DFT results

C-on-Si substitution near the SiO2/4H-SiC interface in polar-face model 3, 3.2 Å into the 4H-SiC from interface 1, the Si face, (0001), of 4H-SiC against SiO2, at a site bonded to 4 C; HSE06 (remark: one site in one model; this method missed its lab check); spacing of the (q/q−1) and (q+1/q) charge transition levels, U_eff = ε(q/q−1) − ε(q+1/q), at q = 0: 2.95 eV